Simulation summary

rev-vdW-DF2 run on a single Re adatom on Si(111), with one CH3 on each top Si atom, unreacted with the surface (remark: the same calculation in r2SCAN+rVV10 missed its lab check; rests on an intact structure that is metastable against reacting with the surface) finished: atomic binding energy to the surface, referenced to the atom in vacuum (positive if bound) = 0.14 eV